Crystal & Case & Method & Remark & Neutral H$_2$O removal energy at frozen geometry [eV] \\
\hline
(-111) surface of monoclinic HfO$_2$, hydroxylated with 2.3 terminal and 2.3 bridging OH groups per nm², after addition of 0.8 HCl per nm² & recoil ejection of H2O from the surface, outward momentum normal to the surface imparted to the entire H$_2$O moiety, attached via 1 O–Hf bond with its O lying 0.59 Å beneath the topmost atom, 1.31 nm² simulation cell, 0 K & PBEsol on r2SCAN geometries & not checked against measurements & 1.80 \\